Simulation summary

Task: estimate the DFT (r2SCAN) result for MgZrCo2Ni2 (P-4m2) (2 + 2 superlattice) (remark: doubtful).
Answer: orbital magnetic moment of the most magnetic element 0.073 μB

Q: What does DFT (r2SCAN) give for Ni3Bi (Pm-3m) (remark: doubtful: it includes the strain energy of another functional's geometry)?
A: The heat of formation is 0.22 eV/atom.

Q: What does r²SCAN+rVV10 give for 1T-CrTe2 (P-3m1)?
A: The average volume per atom is 26.0 Å³/atom.

Task: estimate the mBEEF result for Pd3CuAgSb (Pmma) (2/2 superlattice).
Answer: density of states N(E) averaged over approximately E_F ± 0.4 eV 0.399 states/eV per atom

Task: estimate the DFT (r2SCAN) result for Ca2MoSeO8 (I-4) (1 + 1 superlattice) (remark: doubtful).
Answer: directional harmonic mean hole mass ⟨1/m_h*⟩⁻¹ 3.970 m0

Q: What does hybrid DFT (HSE06) give for Cs2BaSrSb2 (Pccm) (1 + 1 superlattice)?
A: The electron effective mass is 0.25 m0.

Q: What does DFT (r2SCAN) give for RhAuCd4 (P4/mmm)?
A: The heat of formation is -0.11 eV/atom.

Task: estimate the DFT (r2SCAN) result for WMoRh2 (P4/mmm).
Answer: a-axis lattice constant 2.738 Å, c-axis lattice parameter 7.810 Å, mass density 13.78 g/cm^3, ⟨d_NN⟩ 2.738 Å and average nearest-neighbor distance around Rh (CN = 12) 2.745 Å